| compound | space group | system | functional | remark | result |
|---|---|---|---|---|---|
| Y5Fe2 | C2/c | - | DFT (PBEsol) | - | heat of formation 0.0 eV atom⁻¹ |
| Zr4CoPd | P4/mcc | - | HSE06 hybrid DFT | - | DOS near E_F (about ±0.4 eV) 0.806 states/eV per atom |
| Nb6PtAg | Pm-3 | - | DFT-LDA | - | DOS near E_F (about ±0.4 eV) 1.075 states/eV per atom |
| LaYNiCu | Amm2 | (110) surface, 8.5 Å film | r2SCAN meta-GGA | - | vacuum work function 2.5 eV |
| LaNiCu2 | R3m | - | r2SCAN meta-GGA | - | DOS near E_F (about ±0.2 eV) 0.508 states/eV per atom; mean carrier speed at the Fermi energy 3.815 10⁵ m/s |
| Hf2Rh | Fd-3m | Zr substituting for Hf (6-fold site), 1 in 16 | r2SCAN meta-GGA | - | substitution energy E_sub 0.1 eV |
| BaGaSnH | P3m1 | - | HSE06 hybrid DFT | - | computed E_g (direct) 0.856 eV |
| PtPd3Ga4 | R3 | Au substituting for Pd, 1 in 12 | HSE06 hybrid DFT | - | substitution energy E_sub 1.0 eV |
| CaAu5GaGe | Imm2 | - | r2SCAN+SOC | - | computed bandgap 0.0 eV |
| SrY3Zn4 | P4/mmm | neutral strontium on the yttrium site (site 1 of 3), 32-site supercell | r2SCAN+SOC | - | DOS near E_F (about ±0.4 eV) 0.683 states/eV per atom |
| CaNbIr2Al | I-4m2 | - | SevenNet-0 (machine-learned potential) | - | incompressibility 130 GPa |
| HgZn2SeTe2 | P3m1 | neutral mercury monovacancy (next to 4 Te), pure-element reservoirs, 36-atom supercell | DFT (PBEsol) | - | E_f 1.0 eV |
| MnNi3S4 | P-43m | chromium incorporated on the manganese sublattice, 1/4 substitution | DFT (PBEsol) | - | substitution energy E_sub -0.1 eV |
| Nb3Cr | Fm-3m | manganese incorporated on the chromium sublattice, 1/8 substitution | WC | - | DOS near E_F (about ±0.4 eV) 1.281 states/eV per atom |
| Mg5In6Ga | Immm | cadmium incorporated on the magnesium sublattice (site 3 of 3), 10% Cd-doped | vdW-DF-cx | - | DOS near E_F (about ±0.4 eV) 0.382 states/eV per atom |
| SrNbIr2Al | I-4m2 | - | DFT-LDA | - | DOS near E_F (about ±0.4 eV) 0.810 states/eV per atom |
| Ta3Sn | Pm-3n | lanthanum incorporated on the tantalum sublattice, 1/24 substitution | optB88-vdW | doubtful: it includes the strain energy of another functional's geometry | substitution energy E_sub 2.1 eV |
| BaIr2Sn2 | Fddd | (010) surface, 8.6 Å film | PET-OMAD-S (machine-learned potential) | - | surface energy σ 1.1 J/m² |
| Sc4Rh2PdZn | R-3m | neutral palladium on the rhodium site, pure-element reservoirs, 32-atom supercell | DFT (PBEsol) | - | E_f 0.1 eV |
| LiCl | - | slab model of the (110) surface, with a thickness of about 12 Å | DFT-LDA | - | IP 6.1 eV |
| RhCo2NiAg2 | P1 | - | r2SCAN meta-GGA | doubtful: the reference from which the result counts may be unsound | E_mix (ref. RhCo3Ag2 and RhNi3Ag2, both Cm) -1.139 meV/atom |
| TlSe-type InGaSe2 | - | (100) surface plane, 8.1 Å thick layer | HISS | - | DOS near E_F (about ±0.2 eV) 0.062 states/eV per atom |
| CaFeSn3 | I4mm | - | MACE-MPA-0 (machine-learned potential) | - | lowest Γ-point phonon frequency excluding acoustic modes (imaginary reported as negative) 53.49 cm-1 |
| LiBaSb | P63/mmc | Zn substituting for Li, 1 in 8 | MS1 | doubtful: the moment doesn't fit the electron count, so bands are partly filled on this k-mesh | net μ_spin per cell 0.777 Bohr magnetons; largest on-site spin moment 0.061 Bohr magnetons |
| VNiPtSi3 | I2_12_12_1 | - | optPBE-vdW | doubtful: it includes the strain energy of another functional's geometry | E_mix (ref. VNi2Si3 and VPt2Si3, both P-4m2) 9.056 meV/atom |
| CaPtGa2 | Cmcm | - | SevenNet-0 (machine-learned potential) | - | atomic volume 20 Å³ per atom |
| PdF4 | Fdd2 | (100) surface, 13.8 Å film | r2SCAN-L | doubtful: the gap is so narrow that the bands may be crossed or inverted | computed E_g (direct) 0.110 eV |
| NiSO4 | Cmcm | neutral native sulfur interstitial, 48-site supercell | DD-PBE0 | not the ground state | computed width of the largest electronic gap close to E_F 3.843 eV; computed highest occupied to lowest unoccupied eigenvalue gap 3.843 eV; net μ_spin per cell 16 Bohr magnetons; largest on-site spin moment 1.770 Bohr magnetons |
| Bi4SiGeO10 | Cm | - | SCAN | - | hole eff. mass (directional harmonic avg.) 1.405 mₑ |
| Mg4IrRh3 | R-3m | cadmium incorporated on the magnesium sublattice (next to 3 Ir and 5 Rh), 1/16 substitution | DFT (PBEsol) | - | substitution energy E_sub 0.8 eV |
| Nb2GaC | R-3m | (11-20) surface plane, 9.4 Å thick layer | PET-OMat-S (machine-learned potential) | - | surface energy σ 2.2 J/m² |
| Ag3Br2Cl2 | P-1 | (100) surface plane, 7.8 Å thick layer | DFT (PBEsol) | - | surface energy σ 0.2 J/m² |